Computed values

1. Hf2TiNi4Ge4 (Immm): SOGGA11 calculated band gap 0.0 eV